{"compound": "ThCr2Si2-type ScCo2Si2", "system": "(001) slab, sites: 1", "method": "RPA, on RPBE's structures", "chlorine adsorption energy in the random phase approximation [eV]": -2.01, "adsorption energy of OH in the random phase approximation [eV]": -1.21, "RPA relative adsorption energy E_ad(Cl) − E_ad(OH) [eV]": -0.80}
{"compound": "hexagonal ScAl2B6", "space_group": "P6/mmm", "method": "r²SCAN+rVV10", "mean atomic volume [Å^3/atom]": 8.9}
{"compound": "orthorhombic RbCuSe4", "space_group": "P212121", "method": "r²SCAN+rVV10", "magnetization M [μB per atom]": 0.00}
{"compound": "rhombohedral Bi3InTe6", "space_group": "R3m", "method": "r²SCAN+rVV10", "elongation of the equilibrium crystal shape": 1}
{"compound": "monoclinic Sc2Ti3Si4", "space_group": "P21/c", "system": "(100) slab", "method": "DFT (r2SCAN)", "work function [eV]": 4.79}
{"compound": "tetragonal ZnAl2SiN4", "space_group": "I-42m", "system": "(110) slab", "method": "DFT (r2SCAN)", "E_surf [J m-2]": 2.44}
{"compound": "monoclinic MnFe8Ga7Te8O48", "space_group": "C2", "method": "hybrid DFT (HSE06)", "mean atomic volume [Å^3/atom]": 10.5}
{"compound": "orthorhombic PbGe7O16", "space_group": "Immm", "method": "DFT (r2SCAN)", "formation energy per atom [eV per atom]": -1.65}
{"compound": "tetragonal LaZn3In", "space_group": "I4mm", "method": "r²SCAN+rVV10", "shear modulus μ [GPa]": 36, "modulus of elasticity in tension [GPa]": 93}
{"compound": "orthorhombic Zn2InPN4", "space_group": "Pmn21", "system": "(230) slab", "method": "r²SCAN+rVV10", "E_surf [J m-2]": 1.68}
{"compound": "rhombohedral Li4CaP2", "space_group": "R-3m", "method": "hybrid DFT (HSE06)", "calculated direct gap E_g^dir [eV]": 2.79}
{"compound": "monoclinic CsAsSe3", "space_group": "P21", "system": "neutral missing Se atom, Se-rich", "method": "r²SCAN+rVV10", "formation energy E_f [eV]": 0.83}
{"compound": "Ba3Co(CN)3", "space_group": "P63/m", "method": "r²SCAN+rVV10", "K_0 [GPa]": 58}
{"compound": "CuAg", "space_group": "P4/nmm", "method": "DFT (r2SCAN)", "shear modulus μ [GPa]": 30, "modulus of elasticity in tension [GPa]": 84}
{"compound": "Zn3BeSe4", "space_group": "I-42m", "method": "DFT (r2SCAN)", "shear modulus μ [GPa]": 35, "modulus of elasticity in tension [GPa]": 90}
{"compound": "orthorhombic NiPdSi2", "space_group": "Pmc21", "system": "(110) slab", "method": "DFT (r2SCAN)", "r2SCAN molecular adsorption energy of H2S [eV]": -0.40}